Simulation summary

Al<sub>2</sub>GaN<sub>4</sub>Sc (space group Cmmm) was studied in DFT (PBEsol), where its volume equals 9.4 Å³ per atom. As<sub>2</sub>Hg<sub>3</sub>In<sub>3</sub>PSe<sub>3</sub> (space group Cm) (ε<sub>biax</sub> = +4.5% in the (010) plane) was studied in HISS+SOC, where its volume equals 29.3 Å³ per atom. Within r2SCAN meta-GGA, B<sub>3</sub>N<sub>2</sub>P (space group C222) (1.5 GPa) is found to have a volume of 7.7 Å³ per atom. AlAs<sub>2</sub>In<sub>5</sub>N<sub>4</sub> (space group P3m1) was studied in HISS, where its volume equals 17.8 Å³ per atom.